DFT results

Si–N scission by H2O (aq, H3PO4-assisted) at corner Si(OH)-NH of cage Si4(NH)6 (Si3N4 cluster model, H at other corners), with 3 extra explicit water molecules and 1 M etchant, via an associative route by ωB97M-V/SMD//B3LYP-D4 (remark: this method missed its lab check; the vibrations don't confirm a saddle) -> Gibbs free energy of the fifth transition state (Si–O bond cleavage) relative to the separated reactants at 25 °C -0.1 kJ mol⁻¹
α-cristobalite SiO2(101) with 4.9 single silanols per nm², reaction O-AlMe(OiPr)* + O → O-AlMe(OCMe2)* + OH (hydrogen abstraction by a radical; following O-H* + AlMe2(OiPr) → O-AlMe(OiPr)* + CH4; the grafted Al is bonded to one O and one OH of the surface), 1.63 nm² cell by HSE06-D3(BJ)//r2SCAN+rVV10 (remark: not checked against measurements) -> reaction energy after desorption of the gaseous product, relative to the separated reactants -0.39 eV
silicon at a Σ7 (321)[-111] symmetrical tilt grain boundary in face-centered cubic iridium, on Ir sites, solute coverage 3.62 atoms/nm² by r2SCAN + Landauer transport (remark: this method missed its lab check on pure metals' clean boundaries; the solute changed the boundary's structure; the functionals differ widely on the added resistance; may not be converged) -> added area-specific resistance vs. the undoped boundary -0.070 fΩ m², area-normalized resistance 0.685 fΩ m², mean electron reflection probability 57.9 %, conductance per area from the Landauer formula 0.8443 ×10¹⁵ S/m²
amorphous phase of In-Ga-Zn-O with 1:2:1 cation stoichiometry, Ga atom (bonded to 5 O; 3.95 Å from the defect) at an O vacancy holding one H (charge +1; as H on metal; the missing O was bonded to 3 Ga; nearest metals Ga at 1.9 Å, Ga at 2.3 Å, Ga at 2.3 Å, Zn at 2.5 Å and Ga at 3.4 Å) by DFT-r2SCAN (remark: such values missed their lab check; a learned potential made the glass) -> NQCC C_Q for Ga-71 20.2 MHz, quadrupolar asymmetry parameter η_Q 0.70
the reaction CH3CC* → CH2CC* + H* on W(110) by RPBE//rev-vdW-DF2 -> E_TS − E_IS, with the adsorbed reactant as initial state 0.84 eV
cyclo[C(CHCH2)CHCHCHCH]* + * → cyclo[C(CHCH)CHCHCHCH]* + H* on CoAl(110) (Al/Co-terminated) by rev-vdW-DF2 (remark: not checked against measurements) -> ΔE_rxn (species adsorbed separately) -0.23 eV
wurtzite Al0.75Sc0.25N alloyed with Mg and Zr at 2.08% and 2.08% of the cation sites, respectively, σ = 0, monodomain, single SQS configuration, Al34Sc12ZrMgN48 by DFT-PBEsol (remark: not checked against measurements) -> piezoelectric constant e33 2.39 C/m², piezoelectric constant e31 -0.74 C/m², piezoelectric constant e15 -0.29 C/m², e31,eff of a substrate-clamped thin film -2.15 C/m²
adsorbed Mg cluster of size n = 4 on Si(111) whose top Si atoms each carry one H, adsorption only, no surface reaction by HSE06+D3(BJ)//r2SCAN+rVV10 (remark: the same calculation in r2SCAN+rVV10 missed its lab check; a larger cell may hold a lower, longer shape; rests on an intact structure that is metastable against reacting with the surface; the program warned about an electronic state) -> energy of the heaped or upright form less the flat-lying form -0.03 eV